CaPdAgAu in I$\bar{4}$m2; r2SCAN; R(450 nm) 43 %; R(550 nm) 48 %; R(633 nm) 58 %; R(650 nm) 60 %